First-principles data

Task: estimate the LDA result for Ca5As4P4 in C2/m.
Answer: bulk modulus B 55 GPa

Q: What does PBEsol give for Sn2GaY6 in P-62m, No. 189?
A: The bulk modulus B is 61 GPa.